[DFT (r2SCAN)] BaGa2TeO6 (space group C2/c, monoclinic): Ga quadrupolar coupling magnitude = 25.2 MHz, max. NQR freq. (Ga) = 13.4 MHz, main component Vzz of the EFG tensor at Te = -43.5 ×10²¹ V/m², EFG asymmetry (Te) = 0.28
[DFT (r2SCAN)] KBi(NH3) (space group Cm, monoclinic): calculated band gap with SOC = 0.00 eV
[DFT (r2SCAN)] Mg-Zr-Co-In compound MgZr4Co2In4 (space group P2/m, monoclinic) (remark: metallic, and in good metals electrons carry most of the heat): Pugh's ratio B/G = 1.85, P-wave velocity VP = 4.66 km s⁻¹, transverse sound velocity = 2.61 km s⁻¹, average elastic wave velocity vm = 2.91 km s⁻¹, θD = 317 K, theoretical minimum κL = 0.74 W/m·K
[r2SCAN+U] ZnCr3(SO4)6 (space group R3, rhombohedral): shear modulus G = 38.2 GPa, Young's modulus = 94.3 GPa, Poisson's ratio (μ) = 0.24, theoretical density = 3.12 g/cm3, hydrostatic bulk modulus = 59.1 GPa, Ranganathan–Ostoja-Starzewski anisotropy index = 0.33